Simulation summary

Cd2SnSe3 in I4/mmm, tetragonal ((100)-plane biaxial strain: -2.4%) was studied in GGA-PBE, where its near-Fermi-level density of states (DOS, window half-width ≈ 0.2 eV) equals 0.171 states/eV per atom, its strain energy equals 8.764 meV per atom and its average in-plane stress (tensile positive) equals -2.254 GPa.

Within GGA-PBEsol, MoWSiN in Pmm2, orthorhombic (uniaxial [010] strain of +3%) is found to have a near-Fermi-level density of states (DOS, window half-width ≈ 0.2 eV) of 0.390 states/eV per atom, a mean carrier speed at the Fermi energy of 3.926 10⁵ m/s, a strain energy of 8.543 meV per atom and a uniaxial stress (tension positive) of 7.756 GPa.

Within PW91, tungsten dioxide in P4_2/mnm, tetragonal (using the GeO2 cell parameters) is found to have a near-Fermi-level density of states (DOS, window half-width ≈ 0.2 eV) of 0.530 states/eV per atom.

Within GFN1-xTB (tight binding), Si5CGe4 in R3m (+1% uniaxial strain along [1-100]) is found to have a near-Fermi-level density of states (DOS, window half-width ≈ 0.2 eV) of 0.050 states/eV per atom.